DFT results

formula & symmetry & theory & V/N [Å³ per atom] \\
\hline
BeLiAgGeS4 & I-4 & DFT (PBEsol) & 18.5 \\